DFT results

Compound; Symmetry; Theory; Remark; Theoretical minimum direct energy gap [eV]
Pr3TaO4I6; #176; HSE06; 4f levels left out; 2.72